Computed values

Task: estimate the r²SCAN+rVV10 result for the (110) surface of CsCl-type ScCo (10.9 Å thin film).
Answer: largest spin moment on one atom 1.382 μB

Q: What does PBEsol give for the (11-20) surface of barium osmium fluoride BaOsF6 (R-3m) (7.5 Å thin film)?
A: The largest spin moment on one atom is 1.125 μB.

Task: estimate the HSE06 result for Se substituting for Cl in K4HClBr2 (P2/m) (1 in 4) (remark: doubtful: differences from other cells or methods may come from unequal k-meshes, smearings or other settings).
Answer: largest spin moment on one atom 0.807 μB

Task: estimate the r2SCAN result for a substitutional Pb impurity at the Bi site (Pb_Bi) in Bi2O2S (C2/c) (1-in-16 replacement).
Answer: largest spin moment on one atom 0.179 μB

Task: estimate the PBEsol result for the (11-20) surface of SrFeO6I (P312) (5.2 Å thin film) (remark: not the ground state; doubtful: two programs disagree under PBEsol).
Answer: largest spin moment on one atom 0.638 μB

Task: estimate the SCAN+rVV10 result for the barium nickel oxide Ba3NiO4 (R-3c).
Answer: largest spin moment on one atom 1.361 μB

Task: estimate the PBEsol result for the (001) surface of LiVSi2O6 clinopyroxene (C2/c) (4.9 Å thin film).
Answer: largest spin moment on one atom 1.521 μB

Q: What does r²SCAN+rVV10 give for a sheet of rhombohedral CrCl3 (1 ML)?
A: The largest spin moment on one atom is 2.956 μB.

Q: What does LDA give for Si substituting for O (site 1 of 3) in Ta2O5 (Pmmn) (10% Si)?
A: The largest spin moment on one atom is 0.010 μB.

Q: What does r²SCAN+rVV10 give for the (110) surface of Zr5Fe4Co intermetallic (P4/mmm) (6.6 Å thin film)?
A: The largest spin moment on one atom is 2.571 μB.

Task: estimate the r2SCAN result for the (111) surface of Mn3Ir intermetallic (Pm-3m) (8.2 Å thin film) (remark: doubtful).
Answer: largest spin moment on one atom 4.270 μB

Task: estimate the PBEsol result for the (100) surface of KH2NiPO5 (Pmn21) (8.3 Å film).
Answer: largest spin moment on one atom 1.613 μB

Task: estimate the vdW-DF-cx result for a substitutional Nb impurity at the Sn site (Nb_Sn) in magnesium cadmium tin oxide Mg3CdSn2O8 (C2/m) (1-in-4 replacement) (remark: doubtful: differences from other cells or methods may come from unequal k-meshes, smearings or other settings).
Answer: largest spin moment on one atom 0.673 μB

Q: What does r2SCAN give for Sn substituting for As in ScAsO3 (R3m) (1 in 7) (remark: doubtful: two programs disagree under PBEsol)?
A: The largest spin moment on one atom is 0.383 μB.

Task: estimate the HSE06 result for the (110) surface of nickel tantalum oxide NiTaO4 (I41md) (7.0 Å thin film).
Answer: largest spin moment on one atom 1.036 μB

Q: What does BLYP give for a substitutional Mo impurity at the Ti site (Mo_Ti) (site 2 of 2) in lanthanum titanium oxide La4Ti3O12 (R-3) (1-in-6 replacement) (remark: doubtful: differences from other cells or methods may come from unequal k-meshes, smearings or other settings)?
A: The largest spin moment on one atom is 1.239 μB.

Task: estimate the HSE06 result for the (010) surface of potassium gold cobalt oxide K2AuCoO4 (Amm2) (11.1 Å thin film).
Answer: largest spin moment on one atom 1.747 μB

Q: What does MS1 give for scheelite EuVO4?
A: The largest spin moment on one atom is 5.057 μB.

Q: What does r2SCAN give for a substitutional P impurity at the O site (P_O) in barium lutetium oxide BaLu2O4 (I41/amd) (1-in-16 replacement) (remark: doubtful: two programs disagree under PBEsol)?
A: The largest spin moment on one atom is 0.579 μB.

Q: What does PBEsol+U give for the lithium chromium chloride Li2CrCl4 (C2/c) (remark: not the ground state)?
A: The largest spin moment on one atom is 3.848 μB.

Task: estimate the HSE03 result for a substitutional Te impurity at the Br site (Te_Br) in copper gallium bromide CuGaBr4 (I-4) (1-in-20 replacement) (remark: doubtful: the result may have an error that comes from the set-up or the analysis).
Answer: largest spin moment on one atom 0.370 μB

Q: What does HSE06 give for the palladium chromium oxide PdCrO4 (Cmmm)?
A: The largest spin moment on one atom is 2.043 μB.

Task: estimate the r2SCAN result for the (100) surface of Cs2OsCl5Br (I4mm) (14.6 Å thin film).
Answer: largest spin moment on one atom 1.347 μB

Q: What does rVV10 give for a sheet of nickel vanadium fluoride NiV2F12 (P-1) (N = 2 layers)?
A: The largest spin moment on one atom is 1.682 μB.

Q: What does r2SCAN give for the (001) surface of lacunar spinel V4GeSe8 (F-43m) (5.0 Å thin film) (remark: doubtful: the result may owe much to the strain of another method's geometry)?
A: The largest spin moment on one atom is 1.494 μB.

Task: estimate the WC result for MgCrP2O7 (C2).
Answer: largest spin moment on one atom 3.746 μB

Task: estimate the HSE06 result for Nb substituting for Si in In2Si2O7 (C2/m) (25% Nb) (remark: doubtful: differences from other cells or methods may come from unequal k-meshes, smearings or other settings).
Answer: largest spin moment on one atom 0.490 μB

Q: What does HISS give for the (010) surface of Gd2Si2O7 (P21/c) (16.5 Å film)?
A: The largest spin moment on one atom is 6.926 μB.

Task: estimate the HSE12s result for a substitutional Ta impurity at the Ba site (Ta_Ba) in cubic BaFeO3 (Pm-3m) (1-in-8 replacement).
Answer: largest spin moment on one atom 4.111 μB

Task: estimate the PBEsol result for a neutral H interstitial in KInW2O8 (P-3m1) (36-atom cell) (remark: doubtful: two programs disagree under PBEsol).
Answer: largest spin moment on one atom 0.334 μB

Q: What does r2SCAN give for Ti4MnAu3 intermetallic (P4/mmm) (remark: doubtful)?
A: The largest spin moment on one atom is 0.887 μB.

Q: What does B1WC give for Ba2LaFeO6 (Fm-3m) (remark: not the ground state)?
A: The largest spin moment on one atom is 2.693 μB.